Ag10Si4O13 (P-1, no. 2), v_O defect, site 2i at 0.02 0.79 0.12, in equilibrium with the phases into which the crystal would decompose
functional: r²SCAN with HSE06 band edges
remark: further charges may be stable
midgap formation energy: 3.00 eV